Computed values

crystal & symmetry & functional & result \\
\hline
hexagonal Zn$_3$AuPt$_2$Y$_3$ & P$\bar{6}$2m, #189 & r²SCAN & stiffness coefficient c$_{11}$ 149 GPa; stiffness coefficient c$_{12}$ 78.5 GPa; stiffness coefficient c$_{13}$ 90.7 GPa; stiffness coefficient c$_{33}$ 134 GPa; stiffness coefficient c$_{44}$ 41.3 GPa \\
monoclinic Ga$_2$AgSc$_8$ & C2/m, #12 & r²SCAN & stiffness coefficient c$_{11}$ 86.7 GPa; stiffness coefficient c$_{12}$ 51.0 GPa; stiffness coefficient c$_{13}$ 46.3 GPa; stiffness coefficient c$_{22}$ 114 GPa; stiffness coefficient c$_{23}$ 59.4 GPa; stiffness coefficient c$_{33}$ 88.8 GPa \\
trigonal Y$_3$P$_2$Te & P$\bar{3}$m1, #164 & r²SCAN & stiffness coefficient c$_{11}$ 152 GPa; stiffness coefficient c$_{12}$ 39.8 GPa; stiffness coefficient c$_{13}$ 51.7 GPa; stiffness coefficient c$_{33}$ 137 GPa; stiffness coefficient c$_{44}$ 65.9 GPa; stiffness coefficient c$_{14}$ 18.0 GPa \\
monoclinic YSrBa$_2$O$_4$ & P2/m, #10 & r²SCAN & stiffness coefficient c$_{44}$ 57.3 GPa; stiffness coefficient c$_{55}$ 49.8 GPa; stiffness coefficient c$_{66}$ 58.8 GPa; stiffness coefficient c$_{15}$ -0.6 GPa; stiffness coefficient c$_{25}$ 4.6 GPa; stiffness coefficient c$_{35}$ -2.9 GPa \\
Zr5Pt & Cmmm & r²SCAN & stiffness coefficient c$_{11}$ 167 GPa; stiffness coefficient c$_{12}$ 66.5 GPa; stiffness coefficient c$_{13}$ 103 GPa; stiffness coefficient c$_{22}$ 166 GPa; stiffness coefficient c$_{23}$ 101 GPa; stiffness coefficient c$_{33}$ 134 GPa \\
Ag2GaAl2 & R-3m & r²SCAN & stiffness coefficient c$_{11}$ 137 GPa; stiffness coefficient c$_{12}$ 57.0 GPa; stiffness coefficient c$_{13}$ 69.8 GPa; stiffness coefficient c$_{33}$ 176 GPa; stiffness coefficient c$_{44}$ 42.2 GPa; stiffness coefficient c$_{14}$ -7.7 GPa \\
monoclinic Co$_2$LiO$_4$ & P2/m, #10 & r²SCAN+U & stiffness coefficient c$_{44}$ 28.1 GPa; stiffness coefficient c$_{55}$ 26.5 GPa; stiffness coefficient c$_{66}$ 126 GPa; stiffness coefficient c$_{15}$ 7.5 GPa; stiffness coefficient c$_{25}$ -7.3 GPa; stiffness coefficient c$_{35}$ 8.3 GPa \\
triclinic In$_2$ZnTe$_2$S$_2$ & P1, #1 & r²SCAN+rVV10 & stiffness coefficient c$_{24}$ 9.8 GPa; stiffness coefficient c$_{25}$ 0.0 GPa; stiffness coefficient c$_{26}$ 0.1 GPa; stiffness coefficient c$_{34}$ 10.0 GPa; stiffness coefficient c$_{35}$ 0.2 GPa; stiffness coefficient c$_{36}$ 0.2 GPa \\
orthorhombic Pd$_2$CoS$_4$ & Imma, #74 & r²SCAN & stiffness coefficient c$_{11}$ 170 GPa; stiffness coefficient c$_{12}$ 97.0 GPa; stiffness coefficient c$_{13}$ 84.6 GPa; stiffness coefficient c$_{22}$ 164 GPa; stiffness coefficient c$_{23}$ 108 GPa; stiffness coefficient c$_{33}$ 166 GPa \\
Ag2Mg3F8 & C2/m & r²SCAN & stiffness coefficient c$_{44}$ 21.6 GPa; stiffness coefficient c$_{55}$ 17.2 GPa; stiffness coefficient c$_{66}$ 7.0 GPa; stiffness coefficient c$_{15}$ 4.9 GPa; stiffness coefficient c$_{25}$ 0.0 GPa; stiffness coefficient c$_{35}$ 12.0 GPa \\
ZrCuAg2 & Pmm2 & r²SCAN & stiffness coefficient c$_{11}$ 139 GPa; stiffness coefficient c$_{12}$ 96.6 GPa; stiffness coefficient c$_{13}$ 99.9 GPa; stiffness coefficient c$_{22}$ 132 GPa; stiffness coefficient c$_{23}$ 109 GPa; stiffness coefficient c$_{33}$ 129 GPa \\
orthorhombic RuLa$_2$ & Pnma, #62 & r²SCAN & stiffness coefficient c$_{11}$ 67.5 GPa; stiffness coefficient c$_{12}$ 32.2 GPa; stiffness coefficient c$_{13}$ 43.6 GPa; stiffness coefficient c$_{22}$ 64.5 GPa; stiffness coefficient c$_{23}$ 37.6 GPa; stiffness coefficient c$_{33}$ 67.4 GPa \\
BaMg3Ga2 & Immm & r²SCAN & stiffness coefficient c$_{44}$ 7.6 GPa; stiffness coefficient c$_{55}$ 22.8 GPa; stiffness coefficient c$_{66}$ 37.6 GPa \\
monoclinic Ti$_3$Pb$_2$O$_8$ & C2/m, #12 & r²SCAN+rVV10 & stiffness coefficient c$_{46}$ -8.7 GPa \\
Ba2FeSbSe5 & Pnma & r²SCAN+rVV10 & stiffness coefficient c$_{11}$ 63.9 GPa; stiffness coefficient c$_{12}$ 16.2 GPa; stiffness coefficient c$_{13}$ 15.5 GPa; stiffness coefficient c$_{22}$ 56.3 GPa; stiffness coefficient c$_{23}$ 27.8 GPa; stiffness coefficient c$_{33}$ 41.6 GPa \\
triclinic C$_4$H$_8$N$_2$O$_2$S & P$\bar{1}$, #2 & r²SCAN+rVV10 & stiffness coefficient c$_{24}$ 1.8 GPa; stiffness coefficient c$_{25}$ -0.8 GPa; stiffness coefficient c$_{26}$ 1.9 GPa; stiffness coefficient c$_{34}$ -3.2 GPa; stiffness coefficient c$_{35}$ 3.7 GPa; stiffness coefficient c$_{36}$ 0.7 GPa \\
Sr2Ru2Ga3 & C2/m & r²SCAN & stiffness coefficient c$_{46}$ 7.5 GPa \\
CaV2O4 & P21/m & r²SCAN+U & stiffness coefficient c$_{46}$ -1.3 GPa \\
orthorhombic Ga$_3$In$_8$Sr$_3$ & Immm, #71 & r²SCAN & stiffness coefficient c$_{44}$ 20.3 GPa; stiffness coefficient c$_{55}$ 21.9 GPa; stiffness coefficient c$_{66}$ 19.0 GPa \\
orthorhombic Ni$_2$La$_3$Si$_3$ & Cmcm, #63 & r²SCAN & stiffness coefficient c$_{11}$ 138 GPa; stiffness coefficient c$_{12}$ 58.6 GPa; stiffness coefficient c$_{13}$ 52.6 GPa; stiffness coefficient c$_{22}$ 126 GPa; stiffness coefficient c$_{23}$ 52.2 GPa; stiffness coefficient c$_{33}$ 136 GPa \\
orthorhombic PtRhRuMo & Pmmm, #47 & r²SCAN & stiffness coefficient c$_{44}$ 204 GPa; stiffness coefficient c$_{55}$ 202 GPa; stiffness coefficient c$_{66}$ 201 GPa \\
tetragonal AgSiBO$_4$ & I$\bar{4}$, #82 & r²SCAN & stiffness coefficient c$_{16}$ -2.5 GPa \\
monoclinic CaZnSiO$_4$·H$_2$O & Cc, #9 & r²SCAN & stiffness coefficient c$_{11}$ 150 GPa; stiffness coefficient c$_{12}$ 61.6 GPa; stiffness coefficient c$_{13}$ 66.6 GPa; stiffness coefficient c$_{22}$ 132 GPa; stiffness coefficient c$_{23}$ 76.3 GPa; stiffness coefficient c$_{33}$ 191 GPa \\
triclinic AlSb$_2$Se$_2$Cl$_4$ & P$\bar{1}$, #2 & r²SCAN+rVV10 & stiffness coefficient c$_{45}$ 0.8 GPa; stiffness coefficient c$_{46}$ -0.2 GPa; stiffness coefficient c$_{56}$ -0.1 GPa \\